Calculated properties

the gas-phase reaction [In(NMe2)3]2 → 2 In(NMe2)3 by PBE0-D3(BJ) (remark: not checked against measurements) => ΔH_298K of dissociation 192.8 kJ/mol, reaction entropy ΔS<sub>r</sub> (298 K, 1 bar) 220 J/(mol K)
gas-phase reaction [Nb(NH2)5]2 → 2 Nb(NH2)5 by ωB97M-V//PBE0-D3(BJ) (remark: not checked against measurements) => ΔH_298K of dissociation 121.2 kJ/mol, Gibbs free energy change of the reaction at 298 K and 1 bar 51 kJ/mol, Gibbs free energy change of the reaction at 500 K and 1 bar 3 kJ/mol, Gibbs free energy change of the reaction at 700 K and 1 bar -45 kJ/mol
gas-phase reaction [CuH]2 → 2 CuH by PBE0-D3(BJ) (remark: not checked against measurements) => ΔH_298K of dissociation 124.7 kJ/mol, reaction entropy ΔS<sub>r</sub> (298 K, 1 bar) 111 J/(mol K)
gas-phase reaction [Sc(nPr)3]2 → 2 Sc(nPr)3 by ωB97M-V//PBE0-D3(BJ) (remark: not checked against measurements) => ΔH_298K of dissociation 185.4 kJ/mol, Gibbs free energy change of the reaction at 298 K and 1 bar 137 kJ/mol, Gibbs free energy change of the reaction at 500 K and 1 bar 98 kJ/mol, Gibbs free energy change of the reaction at 700 K and 1 bar 58 kJ/mol